Simulation summary

Within r2SCAN meta-GGA, S→Al substitution (S in place of Al) at the Σ3 (112)[1-10] symmetric tilt GB in CsCl-structure IrAl (preferred segregation site, areal solute density 1/0.88 nm⁻²) is found to have a shortest S-Ir distance from the solute of 2.32 Å, a shortest S-Al distance from the solute of 2.46 Å, a Bader charge of the S solute of -0.77 e and a Voronoi volume of the S solute of 14.4 Å³.